Formula; Space group; Case; Theory; γ_surf [J m⁻²]
tetragonal CuAuAl₄(100) surface; No. 123; outermost layer half a plane of CuAl₂, subsurface AuAl₂; r2SCAN meta-GGA; 1.45
monoclinic K₂NaTlO₃(100) surface; No. 14; outermost layer K, subsurface Na; r2SCAN meta-GGA; 0.36
cubic gadolinium hexaboride(111) surface; No. 221; outermost layer 3 B, subsurface Gd; r2SCAN meta-GGA; 1.53
monoclinic Lu₂ZnO₄(100) surface; No. 12; outermost layer O, subsurface O and Lu; r2SCAN meta-GGA; 0.75
tetragonal Pd₃PtS₄(100) surface; No. 84; outermost layer half a plane of Pd, subsurface Pd and 2 S; r2SCAN meta-GGA; 1.01
orthorhombic Y₂B₃C₂(110) surface; No. 65; outermost layer Y, subsurface B; r2SCAN meta-GGA; 1.86
Hf2Ag; I4/mmm; (001) surface, ending in half a plane of Ag over Hf; r2SCAN meta-GGA; 1.46
ZnS2; Pa-3; (110) surface, ending in S over Zn2S2; r2SCAN meta-GGA; 0.58
rhombohedral Bi₁₀Se₃(011̄2) surface; No. 166; outermost layer Se, subsurface Bi, Bi, Bi and Bi; r2SCAN+rVV10; 0.60
L12 Pt₃Sn(110) surface; -; outermost layer half a plane of Pt, subsurface PtSn; r2SCAN meta-GGA; 1.65
triclinic BaCuP₂O₇(011̄) surface; No. 2; outermost layer O, subsurface O, Ba and CuPO₂; r2SCAN meta-GGA; 0.58
Mg2Ag2In; C2/c; (010) surface, ending in Mg2Ag2 over In; r2SCAN meta-GGA; 0.69
orthorhombic Zn₂InTaN₄(110) surface; No. 31; outermost layer In, subsurface N; r2SCAN meta-GGA; 1.24
hexagonal SrRu₂O₆(101̄0) surface; No. 193; outermost layer half a plane of SrO₂, subsurface Ru; r2SCAN meta-GGA; 1.18
C40 tantalum disilicide(0001) surface; No. 180; outermost layer TaSi₂, subsurface TaSi₂; r2SCAN meta-GGA; 2.51
tetragonal neodymium oxyhydride(201) surface; No. 129; outermost layer H₃O₃, subsurface HO; r2SCAN meta-GGA; 0.73